We ran r²SCAN+rVV10//rev-vdW-DF2 on CH3OH(ads) → CH3O(ads) + H(ads) on Rh(111) at a CO precoverage of 6.0 nm⁻² (lateral cell area: 1.01 nm²) (remark: not checked against measurements; the slab's lower magnetic state isn't used) and found that its ΔEr (each adsorbed species calculated separately) is -0.04 eV. We ran optB88-vdW//r²SCAN+rVV10 on the reaction nPrCOOH → C4H7O2* + H* (by O-H scission, opening one of the surface's Si-O bonds; nPrCOOH = butanoic acid) on a-SiO2 with an OH site density of 4.1 sites/nm² (slab cell with a surface area of 1.45 nm²) (remark: not checked against measurements; one patch of a glass that a learned potential made; the slab has a lower form) and found that its reaction energy from the separated reactants to the adsorbed products is -0.85 eV. We ran HSE06-D3(BJ)//r²SCAN+rVV10 on the reaction O-H* + MoCl5 → O-MoCl4* + HCl at a full inhibitor layer of acetic acid (bound by AcOH + OH* → C2H3O2* + H2O; 6.7 per nm²), less one molecule per cell, on a-HfO2 with an OH site density of 6.7 sites/nm² (slab cell with a surface area of 1.19 nm²) (remark: not checked against measurements; a surface atom is drawn up, over an unknown barrier; one patch of a glass that a learned potential made; other bonds change too) and found that its reaction energy from the separated reactants to the adsorbed products is -1.83 eV and its ΔE_rxn (separated reactants → separated products) is -1.38 eV. When the ligand transfer F* + Ga(CH3)3 → CH3* + GaF(CH3)2, which hands CH3 to a top Al atom (originally bonded to 3 O and 3 F) on (0001) surface of fluorinated α-Al2O3, 15.3 F atoms/nm² (A = 1.37 nm² per surface cell) is calculated with HSE06-D3(BJ)//r²SCAN+rVV10 (remark: not checked against measurements; other bonds change too), the ΔE_rxn (separated reactants → separated products) is 1.51 eV, the energy change from the separated reactants to the products as adsorbed, desorption not included is 0.90 eV and the desorption energy (E_des) of the gas-phase product is 0.62 eV. We ran optB88-vdW//rev-vdW-DF2 on the reaction TiCpCl3* + H* → TiCl3* + CpH* on Al-terminated Al3Ti(110) (remark: this method puts whole depositions too far uphill) and found that its ΔEr (each adsorbed species calculated separately) is -0.12 eV. We ran optB88-vdW//rev-vdW-DF2 on the decomposition of surface-bound BHCl to surface-bound BCl and hydrogen adatom on Mo(321) (remark: not checked against measurements) and found that its ΔEr (each adsorbed species calculated separately) is -0.60 eV. We ran optB88-vdW//rev-vdW-DF2 on the decomposition of surface-bound CH3CH2OH to surface-bound CH2CH2OH and hydrogen adatom on Ir(111) (remark: not checked against measurements) and found that its ΔEr (each adsorbed species calculated separately) is -0.16 eV. We ran r²SCAN+rVV10 on the reaction MoCl5 → MoCl4* + Cl* at a full inhibitor layer of (dimethylamino)trimethylsilane (bound by SiMe3(NMe2) → SiC5H14N* + ½ H2; 0.9 per nm²) on pristine NiSi(010) in the Pnma setting, where b is the smallest lattice parameter (slab cell with a surface area of 1.13 nm²) (remark: not checked against measurements; other bonds change too; the slab has a lower form) and found that its reaction energy from the separated reactants to the adsorbed products is -3.98 eV.